Computed values

Compound & Space group & System & Method & Remark & Result & observed \\
\hline
PbZnSb4O12 & P-31m & - & PBEsol & - & mean electron effective mass 0.32 electron masses & - \\
wurtzite Si$_{0.5}$Ge$_{0.5}$ & - & - & PBE0 & - & theoretical band gap 1.7 eV & Si0.5Ge0.5 (alloy, amorphous): optical gap = 1.43 eV (film, hydrogenated a-Si,Ge:H, about 50 at.% Ge, magnetron sputtered, Tauc plot) \\
Ir2AlSi2 & P-3m1 & - & PBE & doubtful: it includes the strain energy of another functional's geometry & formation energy -0.6 eV per atom & - \\
orthorhombic CdSnSbBi & Pmm2 & -3% (100) biaxial strain & LDA & - & density of states within about 0.2 eV of the Fermi level 0.458 states/eV per atom; mean Fermi velocity 6.968 10⁵ m/s & - \\
V2Nb3Ta2C7 & R3m & -3% uniaxial strain along [0001] & LDA & - & density of states within about 0.4 eV of the Fermi level 0.415 states/eV per atom & - \\
monoclinic BiVTe$_4$ & P2/m & -2.4% (001) biaxial strain & PBE & - & net magnetic moment 0.2 μB per atom & - \\
orthorhombic CrTiCN & Pmmm & - & r2SCAN & - & density of states within about 0.4 eV of the Fermi level 0.072 states/eV per atom; largest spin moment on one atom 2.531 μB & - \\
cubic Ir$_2$Cu & Fm$\bar{3}$m & at 20 GPa & PW91 & - & density of states within about 0.2 eV of the Fermi level 1.397 states/eV per atom; mean Fermi velocity 3.697 10⁵ m/s & - \\
epsilon-triiron nitride & - & - & AM05 & - & net magnetic moment 1.5 μB per atom & saturation moment per atom = 1.5 μB (ε) \\
tetragonal CdHgSnSe$_4$ & I$\bar{4}$ & - & PBE & without LO-TO splitting & highest zone-center phonon frequency 218 cm⁻¹ & - \\
orthorhombic HfSi$_2$O$_6$ & C222 & at 2 GPa & PBE & - & theoretical band gap 5.7 eV & - \\
TaReS$_2$Se$_2$ & - & 2D form & r2SCAN & - & electron affinity 4.4 eV & - \\
Ag2Se & Pn-3m & - & PBEsol+D3(BJ) & - & theoretical smallest direct gap 1.506 eV & Ag2Se (P212121): band gap = 0.07 eV (approximate) \\
PtGa2 & Fm-3m & on the lattice of PtSn2 & PBEsol & - & bulk modulus 18 GPa & - \\
FeB-type titanium monosilicide & Pnma & - & PBE & - & density of states within about 0.2 eV of the Fermi level 0.315 states/eV per atom & - \\
orthorhombic ordered AlP$_{0.25}$As$_{0.75}$ & Pmm2 & - & GW (G0W0@PBE) & - & theoretical band gap 2.0 eV & - \\
monoclinic HfZr$_2$Ti$_3$N$_6$ & C2/m & -1% (001) biaxial strain & BLYP & - & density of states within about 0.4 eV of the Fermi level 0.432 states/eV per atom & - \\
AsTe2I & Pmma & - & PET-MAD-S 1.6 (machine-learned potential) & - & formation energy -0.1 eV per atom & - \\
orthorhombic Cu$_3$Ni$_3$In$_2$Sb$_2$ & Pmm2 & -3.6% (001) biaxial strain & PBEsol & - & theoretical band gap 0.0 eV & - \\
hexagonal tin dioxide (SnO$_2$) & P6$_2$22 & - & r2SCAN & doubtful: it includes the strain energy of another functional's geometry & formation energy -1.4 eV per atom & SnO2 (tetragonal, P42/mnm): formation enthalpy = -577.6 kJ/mol (298.15 K) \\
CdSnO3 & R32 & +0.75% uniaxial strain along [1-100] & PBEsol & - & energy relative to the unstrained cell 0.262 meV/atom; uniaxial stress, positive in tension 0.972 GPa & - \\
cubic ordered Ga$_{0.75}$Al$_{0.25}$N & P$\bar{4}$3m & +1.6% (001) biaxial strain & HSE06@PBE & - & theoretical band gap 3.4 eV & Ga0.75Al0.25N (alloy): optical gap = 4.2 eV (film, nanostructure, 10 K, approximate absorption edge, waveguide layer in GaN quantum dot heterostructure, photoluminescence excitation) \\
tetragonal LaYAl$_2$O$_6$ & I$\bar{4}$2m & - & PBE & - & mean electron effective mass 0.66 electron masses & - \\
tetragonal NbCoAl$_2$ & P4/mmm & FM state & PBEsol & - & net magnetic moment 0.1 μB per atom & - \\